- CrMo2 [P-3m1, trigonal]: DFT-r2SCAN reflectance at a wavelength of 450 nm 59 %, reflectance at a wavelength of 550 nm 62 %, reflectance at a wavelength of 633 nm 68 %, reflectance at a wavelength of 650 nm 68 %
- Sn2ZnBaSe6 [C2/c, monoclinic]: r2SCAN+rVV10 average volume per atom 29.5 Å³ per atom
- Ba6SbAs2P [P21/c, monoclinic]: r2SCAN+rVV10 shifted to the HSE06 gap n(0) 2.76, ε_∞ 7.59, n(589 nm) 3.64, optical anisotropy Δn in the long-wavelength limit 0.080, optical birefringence at 589 nm 0.334, direct absorption onset at α = 1 μm⁻¹ 1.65 eV
- AuCu6Ni2 [R-3m, rhombohedral]: DFT-r2SCAN Fermi-level density of states 0.41 per eV per atom
- Bi2YO4Br [P4/mmm, tetragonal]: DFT-r2SCAN r2SCAN band gap before spin-orbit correction 1.81 eV
- ZnInTiF6 [C2/c]: r2SCAN+U magnetisation μ_0M 0.078 T
- P4S3I2 [P-1]: r2SCAN+rVV10 computed E_g^dir (with SOC) 2.22 eV
- Rb3At2Br [Immm, orthorhombic]: r2SCAN + spin-orbit coupling spin splitting of the valence band 0.00 meV, spin-splitting parameter α of the valence band 0.00 eV Å, conduction-band spin splitting Δ_c 0.00 meV, conduction band spin splitting parameter α_c 0.00 eV Å
- GaLaSe3 [C2/m, monoclinic]: r2SCAN+rVV10 shifted to the HSE06 gap computed blueshift of the absorption onset from the bandgap 0.51 eV, direct absorption onset at α = 10 μm⁻¹ 3.01 eV, linear absorption coefficient (direct transitions, 589 nm) 0.21 per μm, ideal PCE at 0.5 μm absorber thickness (direct transitions only) 13.3 %
- TiCrPdO6 [P42nm, tetragonal]: DFT-r2SCAN conduction-band effective mass 3.30 m_0
- Ni5CoSc6 [Cmmm, orthorhombic]: DFT-r2SCAN minimum Sc–Co interatomic distance 2.72 angstrom, minimum Sc–Ni interatomic distance 2.72 angstrom
- bilayer calcium ruthenate [P2/c, monoclinic]: DFT-r2SCAN 4d-projected electron count per Ru site in the occupied bands 5.9, centre of gravity of the occupied Ru 4d states with respect to the Fermi energy -4.20 eV, 2p-projected electron count per O site in the occupied bands 5.1, centre of gravity of the occupied O 2p states with respect to the Fermi energy -4.43 eV
- SnFe3Zr2 [P63/mmc, hexagonal]: DFT-r2SCAN free-carrier plasma frequency 2.70 eV, Fermi-surface rms average of v_F 3.05 ×10⁵ m/s, ρ·λ 22.4 ×10⁻¹⁶ Ω m², minimum plasma frequency 2.48 eV, Drude plasma energy (maximum over directions) 3.08 eV, ρλ product along the best axis 20.3 ×10⁻¹⁶ Ω m²
- C15H13ClN4O2 [P-1, triclinic]: r2SCAN+rVV10 mean atoms-in-molecules (AIM) basin volume for C 9.4 Å3, mean atoms-in-molecules (AIM) basin volume for H 5.2 Å3, mean atoms-in-molecules (AIM) basin volume for O 15.7 Å3, mean atoms-in-molecules (AIM) basin volume for N 18.3 Å3, mean atoms-in-molecules (AIM) basin volume for Cl 30.9 Å3
- Ta2Sm4Na2K2O13 [C2/c, monoclinic]: DFT-r2SCAN hole effective mass along the b axis 1.3 m_0, c-axis hole mass m_h,c 13 m_0
- C14H16N2O3S [Pc, monoclinic]: r2SCAN+rVV10 valence-band separation E_v1 − E_v2 0.00 eV
- SnGaPdIrSr [P4/nmm, tetragonal]: DFT-r2SCAN incompressibility 96 GPa
- silica [I4/mmm, tetragonal]: DFT-r2SCAN hull distance 18 meV per atom, cohesive energy E_c 6.45 eV/atom, volumetric mass density 1.79 g cm⁻³ [lab value: SiO2 (phase not stated): density = 2.65 g/cm³ (crystalline); SiO2 (α-tridymite): cohesive energy = 6.3675 eV per atom (0 K)]
- Cr2NiO6 [P-1, triclinic]: DFT-HSE06 computed direct gap E_g^dir 2.61 eV
- ZnPtRh2 [I-4m2, tetragonal]: DFT-r2SCAN average Rh Bader charge -0.05 e, average Pt Bader charge -0.51 e, average Zn Bader charge 0.61 e
- Cs3As2Br6Cl3 [P-3m1, trigonal]: DFT-HSE06 computed direct gap E_g^dir 2.71 eV, computed E_g^SOC 2.68 eV
- Pd8Cr2As [Immm, orthorhombic]: DFT-r2SCAN formation energy from the elements -0.18 eV/atom
- C14H13NO4S [P21, monoclinic]: r2SCAN+rVV10 absolute value of the nuclear quadrupole coupling constant of sulfur 5.53 MHz, highest ν_NQR(S) 2.85 MHz
- NbZr2 [C2/m, monoclinic]: DFT-r2SCAN product of resistivity and electron mean free path along the least favourable axis 13.0 ×10⁻¹⁶ Ω m²